Computed values

With HISS, we obtain for Mg4MnSTe4 (space group No. 82) a calculated band gap of 3.22 eV.